First-principles data

Calculations on ordered TiSi₀.₇₅Ge₀.₂₅ (space group P2/m) with r2SCAN yield a volume of 14.9 Å³ per atom.
With RPBE, we obtain for Si₄TaW (space group Cmmm) (remark: doubtful: it includes the strain energy of another functional's geometry) a formation energy of -0.33 eV per atom.
Calculations on CoNi₆Pt (space group R3̄m) with PBE yield a net magnetic moment of 0.68 μB per atom.
Calculations on corundum-type In2O3 (space group R-3c) with PBE (remark: doubtful) yield a hole mass (harmonic mean over directions) of 1.613 m_e.
Calculations on BaO₆Sc₂Sn (space group R3) with MACE-MPA-0 (machine-learned potential) yield a volume of 13.9 Å³ per atom.
With r2SCAN+D3(BJ), we obtain for Ga₃In₃S₂Se₄ (space group Cm) (-2% [100] uniaxial strain) a longest distance from Se to its first shell of neighbours of 2.632 Å and a mean transverse strain of 0.259 %.
Calculations on HgO₇Zn₆ (space group C2/m) with MACE-MPA-0 (machine-learned potential) yield a lowest optical phonon at the zone centre (negative if imaginary) of 13.50 cm⁻¹.
Calculations on NaNbS₂ (space group P6₃/mmc) ((101̄0) in-plane biaxial strain of -1.5%) with PET-OMAD-S (machine-learned potential) yield a lowest optical phonon at the zone centre (negative if imaginary) of 56.34 cm⁻¹.
Calculations on ordered Rb₀.₅K₀.₅CaF₃ (space group Fm3̄m) (+1% [001] uniaxial strain) with r2SCAN+D4 (remark: doubtful) yield a hole mass (harmonic mean over directions) of 3.727 m_e.
With PBEsol, we obtain for a sheet of PtTe₂ (uniaxial ε = +1.5% along the shortest lattice translation) a calculated smallest direct gap of 0.960 eV.
With PET-OMAD-S (machine-learned potential), we obtain for CN₄Nb₃Ti₂ (space group Immm) a volume of 10.2 Å³ per atom.
With vdW-DF, we obtain for PbSn₄Te₅ (space group I4/mmm) a formation energy of -0.35 eV per atom.
Calculations on B2 AuMn (+3% equibiaxial strain in (111), other strain components zero) with r2SCAN yield a density of states within about 0.4 eV of the Fermi level of 0.431 states/eV per atom and a largest spin moment on one atom of 4.259 μB. When unstrained AuMn (distorted CsCl type, P4/mmm) is measured, the ordered moment is 3.5 μB (for Mn).
With LDA, we obtain for Ba2FeTaO6 (space group P4/mmm) a net magnetic moment of 0.33 μB per atom.
Calculations on SnGe3Se4 (space group C2/m) with r2SCAN+rVV10 (remark: doubtful: it includes the strain energy of another functional's geometry) yield a formation energy of -0.22 eV per atom.
With PBEsol, we obtain for BiNaO₂ (space group P2₁/m) a calculated band gap of 1.41 eV.
With r2SCAN+rVV10, we obtain for B₅InN₃P₃ (space group Amm2) a mean electron effective mass of 0.17 electron masses.
Calculations on ordered K₀.₅Na₀.₅H₂N (space group Pm) with HSE06@PBE yield a calculated smallest direct gap of 3.202 eV.
Calculations on AlO₃Y (space group Cm) with MACE-MPA-0 (machine-learned potential) yield a lowest optical phonon at the zone centre (negative if imaginary) of -111.1 cm⁻¹.
Calculations on ordered MgSe₀.₇₅Te₀.₂₅ (space group P3m1) (+1.6% [11̄00] uniaxial strain) with PBEsol yield a volume of 27.9 Å³ per atom.
Calculations on BiCa₂O₆Ta (space group P2₁/c) (pressure: 16 GPa) with PBEsol yield a lattice constant a of 8.258 Å, a lattice constant b of 5.230 Å, a lattice constant c of 5.708 Å, a density of 7.627 g/cm³, a mean distance to the nearest neighbour of 2.053 Å and a shortest distance from Bi to its first shell of neighbours of 2.186 Å.
With LDA, we obtain for Al₃O₆Sc (space group R3) (remark: doubtful) a hole mass (harmonic mean over directions) of 1.020 m_e.
Calculations on InSbSe₂Te (space group R3m) with optB88-vdW yield a formation energy of -0.33 eV per atom.
Calculations on Ag₂CoCu (space group Pmm2) ((001) in-plane biaxial strain of +3%) with MS2 yield a density of states within about 0.2 eV of the Fermi level of 0.359 states/eV per atom, a spin polarisation near the Fermi level of -24.02 % and a largest spin moment on one atom of 2.046 μB.